Hf0.5Zr0.5O2:(Y,W) in the polar Pca2₁ phase, on 6.25% and 3.12% of cation sites respectively, mechanically free, single Zr15Hf14Y2WO64 SQS, monodomain, long axis as 1, polarization as 3, sign of P taken from the fluorite reference by r2SCAN+rVV10 (remark: not checked against measurements) => stiffness tensor element c44 90 GPa, stiffness tensor element c55 89 GPa, stiffness tensor element c66 127 GPa
polar o-phase ZrO2 (Pca21, No. 29) with anion-site fractions of 1.56% N and 1.56% H, fully relaxed Zr32O62NH supercell, single-domain, x_1 along the long axis and x_3 along P, with P referenced to fluorite by DFT-r2SCAN (remark: not checked against measurements) => stiffness tensor element c44 84 GPa, stiffness tensor element c55 83 GPa, stiffness tensor element c66 118 GPa
polar orthorhombic (Pca21) HfO2 with Al on 6.25% of the cation sites, Gd on 6.25% of the cation sites and compensating vacancies on 3.12% of the O sites, stress-free, one quasi-random Hf28Al2Gd2O62 cell, single domain, axis 1 the long one and 3 along the polarization as counted from fluorite by r2SCAN+rVV10 (remark: not checked against measurements; the polar phase is strongly distorted) => stiffness tensor element c44 57 GPa, stiffness tensor element c55 16 GPa, stiffness tensor element c66 70 GPa
Pca2_1 ZrO2:Mg with 3.12% Mg on the cation sublattice and 1.56% compensating plus 3.12% uncompensated V_O on the O sublattice, mechanically free, single Zr31MgO61 SQS, monodomain, long axis as 1, polarization as 3, sign of P taken from the fluorite reference by DFT (LDA) (remark: not checked against measurements) => stiffness tensor element c44 73 GPa, stiffness tensor element c55 79 GPa, stiffness tensor element c66 110 GPa
Li-substituted polar orthorhombic HfO2 with Li on 6.25% of cation sites and 4.69% of the O sites vacant to compensate it, mechanically free, single Hf30Li2O61 SQS, monodomain, long axis as 1, polarization as 3, sign of P taken from the fluorite reference by DFT-PBEsol (remark: not checked against measurements) => stiffness tensor element c44 65 GPa, stiffness tensor element c55 55 GPa, stiffness tensor element c66 76 GPa
HfO2:(Mg,W) in the polar Pca2₁ phase, on 3.12% and 3.12% of cation sites respectively, mechanically free, single Hf30MgWO64 SQS, monodomain, long axis as 1, polarization as 3, sign of P taken from the fluorite reference by DFT-r2SCAN (remark: not checked against measurements) => stiffness tensor element c44 92 GPa, stiffness tensor element c55 86 GPa, stiffness tensor element c66 128 GPa
Pca2_1 Hf0.5Zr0.5O2:Sr with 3.12% Sr on the cation sublattice and 1.56% compensating plus 3.12% uncompensated V_O on the O sublattice, mechanically free, single Zr16Hf15SrO61 SQS, monodomain, long axis as 1, polarization as 3, sign of P taken from the fluorite reference by DFT (LDA) (remark: not checked against measurements) => stiffness tensor element c44 83 GPa, stiffness tensor element c55 86 GPa, stiffness tensor element c66 120 GPa
oxygen-deficient, lanthanum-doped HfO2 in the polar Pca21 structure (compensating vacancies on 3.12% of O sites, dopants on 12.5% of cation sites and filling adjacent cation layers one by one along the c axis), fully relaxed Hf28La4O62 supercell, single-domain, x_1 along the long axis and x_3 along P, with P referenced to fluorite by DFT (LDA) (remark: not checked against measurements; the polar phase is strongly distorted) => stiffness tensor element c44 74 GPa, stiffness tensor element c55 70 GPa, stiffness tensor element c66 93 GPa